Simulation summary

Q: What does r²SCAN+rVV10 give for CsFe<sub>2</sub>Te<sub>3</sub> [Cmcm]?
A: The total magnetic moment per atom is 0.0 Bohr magnetons per atom.

Task: estimate the DFT (r2SCAN) result for YAgAl [Imm2].
Answer: total magnetic moment per atom 0.0 Bohr magnetons per atom

Q: What does r²SCAN+rVV10 give for GdBiI5Br [P1] (remark: the magnetic order is undecided)?
A: The total magnetic moment per atom is 0.9 Bohr magnetons per atom.

Task: estimate the DFT (r2SCAN) result for EuCO<sub>2</sub>Cl [C2/m].
Answer: total magnetic moment per atom 1.4 Bohr magnetons per atom

Task: estimate the DFT (r2SCAN) result for Th<sub>3</sub>C<sub>4</sub>N<sub>2</sub> [C2/m].
Answer: total magnetic moment per atom 0.0 Bohr magnetons per atom

Q: What does DFT (r2SCAN) give for MgCoSi [P4<sub>1</sub>22]?
A: The total magnetic moment per atom is 0.3 Bohr magnetons per atom.

Task: estimate the DFT (r2SCAN) result for Na<sub>2</sub>ZnSn<sub>5</sub> [C2].
Answer: total magnetic moment per atom 0.0 Bohr magnetons per atom

Q: What does DFT (r2SCAN) give for Tl2PdCl6 [Fm-3m]?
A: The total magnetic moment per atom is 0.0 Bohr magnetons per atom.

Q: What does DFT (r2SCAN) give for ScHTe [P-6m2]?
A: The total magnetic moment per atom is 0.0 Bohr magnetons per atom.

Q: What does r²SCAN+U give for NiHPO<sub>4</sub>·H<sub>2</sub>O [Cmc2<sub>1</sub>]?
A: The total magnetic moment per atom is 0.0 Bohr magnetons per atom.

Q: What does hybrid DFT (HSE06) give for lithium hexafluoroantimonate [R-3]?
A: The total magnetic moment per atom is 0.0 Bohr magnetons per atom.

Task: estimate the r²SCAN+rVV10 result for Rb2MoO2S2 [C2/c].
Answer: total magnetic moment per atom 0.0 Bohr magnetons per atom